First-principles data

With r²SCAN, we obtain for NiAl (CsCl-type) Σ9[1-10](221) STGB with Ru on Ni sites (number of solute atoms per unit GB area = 1.35 nm⁻²) (remark: a lower structure may exist; the solute's site lies off the boundary plane) a nearest-neighbour Ru–Al spacing (minimum) of 2.47 Å, a nearest-neighbour Ru–Ni spacing (minimum) of 2.71 Å, a net atomic charge of the Ru solute from Bader analysis of -3.23 e and an increase in normal expansion over the pure, solute-free grain boundary of 0.00 Å.